Calculated properties

According to ωB97M-V/SMD//B3LYP-D4 with no outer waters, [ZrCl5(H2O)]⁻(aq) (octahedral, singlet) has a smallest Zr–Cl Wiberg bond index (WBI) of 0.74, a largest Zr–Cl Wiberg bond order of 0.88 and a Zr–OH₂ bond order (Wiberg) of 0.32.